When gahnite (zinc aluminate) is calculated with BLYP (remark: the highest polar mode's), the ωTO(Γ) is 606 1/cm. We ran vdW-DF2 on NaCl-type calcium monoselenide and found that its ωTO(Γ) is 162 1/cm. When it is measured, the zone-centre TO phonon is 168 cm⁻¹. We ran r2SCAN+D3 on zircon-type thulium orthophosphate (remark: the highest polar mode's) and found that its ωTO(Γ) is 1073 1/cm. When ZnCo2O4 (Fd-3m) is calculated with HSEsol (remark: the highest polar mode's), the ωTO(Γ) is 709 1/cm. We ran BLYP on B1 rubidium fluoride and found that its ωTO(Γ) is 128 1/cm. In the lab, it shows a zone-centre TO phonon of 156 cm⁻¹ (infrared reflectivity oscillator fit). When rock-salt MgS (Fm-3m) is calculated with vdW-DF2, the ωTO(Γ) is 186 1/cm. Experimentally, it has a zone-centre TO phonon of 251 cm⁻¹ (NaCl type). We ran vdW-DF2 on rock salt NaCl and found that its ωTO(Γ) is 163 1/cm. In experiments on it, the zone-centre TO phonon is 164 cm⁻¹ (300 K, reststrahlen frequency). When brucite Mg(OH)2 (P-3m1) is calculated with BLYP (remark: the highest polar mode's), the ωTO(Γ) is 3735 1/cm. When matlockite-type bismuthyl iodide is calculated with PBE0 (remark: the highest polar mode's), the ωTO(Γ) is 472 1/cm. We ran optB88-vdW on B1 potassium bromide and found that its ωTO(Γ) is 122 1/cm. In the lab, it shows a zone-centre TO phonon of 114 cm⁻¹. When fluorite CdF2 (Fm-3m) is calculated with r2SCAN+rVV10, the ωTO(Γ) is 234 1/cm. Measurements on CdF2 (Fm-3m) find a zone-centre TO phonon of 202 cm⁻¹ (fluorite, infrared-active F1u mode). We ran r2SCANh on zero-dimensional perovskite tetracesium lead hexabromide (remark: the highest polar mode's) and found that its ωTO(Γ) is 103 1/cm. When rock salt calcium sulphide is calculated with PBE, the ωTO(Γ) is 215 1/cm. Experiment gives it a zone-centre TO phonon of 229 cm⁻¹. We ran RPBE on B2 caesium bromide and found that its ωTO(Γ) is 36.6 1/cm. When it is measured, the zone-centre TO phonon is 73 cm⁻¹ (CsCl type, infrared reflectivity oscillator fit). When γ-CuI (F-43m) is calculated with PET-OMAD, harmonic, on a structure that the potential relaxed and DFT didn't, the ωTO(Γ) is 144 1/cm. In experiments on it, the zone-centre TO phonon is 124 cm⁻¹ (zincblende). When rock-salt NaBr (Fm-3m) is calculated with HSE06+D3, the ωTO(Γ) is 155 1/cm. When NaBr (Fm-3m) is measured, the zone-centre TO phonon is 133 cm⁻¹ (table mostly at 300 K). We ran optB88-vdW on zinc blende gallium(III) nitride (#216) and found that its ωTO(Γ) is 523 1/cm. When it is measured, the zone-centre TO phonon is 555 cm⁻¹ (zincblende, 298 K, Raman). When cubic boron monoarsenide is calculated with r2SCAN, the ωTO(Γ) is 698 1/cm. As measured, it has a zone-centre TO phonon of 695 cm⁻¹ (zinc blende, Raman scattering). We ran PBE0 on cubic zirconium oxide (#225) and found that its ωTO(Γ) is 254 1/cm. Experimentally, it has a zone-centre TO phonon of 354 cm⁻¹ (fluorite). We ran revPBE+D3 on RbFeMo2O8 (P-3m1) (remark: D3 may have made this false; the highest polar mode's) and found that its ωTO(Γ) is 927 1/cm. We ran r2SCAN+D4 on potassium lead chloride (KPb2Cl5) (#14) (remark: it relaxed far from the starting structure; the highest polar mode's) and found that its ωTO(Γ) is 218 1/cm. We ran HSEsol on spinel mercury thiochromite (remark: the highest polar mode's) and found that its ωTO(Γ) is 380 1/cm. We ran PBE0 on geikielite (MgTiO3) (R-3) (remark: the highest polar mode's) and found that its ωTO(Γ) is 729 1/cm. We ran AM05 on rock-salt EuTe (Fm-3m) and found that its ωTO(Γ) is 120 1/cm. Experimentally, EuTe (Fm-3m) has a zone-centre TO phonon of 111.7 cm⁻¹ (2 K, IR measurements). When Ruddlesden-Popper distrontium titanate (#139) is calculated with r2SCAN (remark: the highest polar mode's), the ωTO(Γ) is 545 1/cm. When xenotime terbium orthophosphate is calculated with PBE0 (remark: the highest polar mode's), the ωTO(Γ) is 1071 1/cm. When perovskite potassium magnesium trifluoride (#221) is calculated with LAK (remark: the highest polar mode's), the ωTO(Γ) is 492 1/cm. We ran optB86b-vdW on beta-manganese monosulfide and found that its ωTO(Γ) is 296 1/cm. When B1 ytterbium monotelluride is calculated with r2SCAN+D4, the ωTO(Γ) is 120 1/cm. Experimentally, YbTe (Fm-3m) has a zone-centre TO phonon of 98 cm⁻¹ (IR). When stibnite antimony(III) sulfide (#62) is calculated with PBE0 (remark: the highest polar mode's), the ωTO(Γ) is 363 1/cm. We ran PBE0 on zinc blende mercuric selenide and found that its ωTO(Γ) is 118 1/cm. Measurements on it find a zone-centre TO phonon of 130 cm⁻¹ (zinc blende, 298 K, resonance Raman scattering). We ran HSE06 on zirconium trisulphide (ZrS3) (#11) (remark: the highest polar mode's) and found that its ωTO(Γ) is 556 1/cm.